DFT results

r2SCAN shifted to the HSE06 gap gives triclinic MoPrO₄Br (space group P1̄, #2) a zero-frequency electronic refractive index of 1.98, an ion-clamped dielectric constant of 3.92, a refractive index n (λ = 589 nm) of 2.03, a birefringence Δn at long wavelengths of 0.157, a birefringence value (Δn) at λ = 589 nm of 0.175 and an Abbe coefficient of 25.